Calculated properties

LDA predicts that ScIr2Pb in Fm-3m, No. 225 has a theoretical band-gap energy of 0.0 eV.
optB88-vdW gives Be2CdZn2Te5 in R3m, No. 160 a theoretical band-gap energy of 1.2 eV.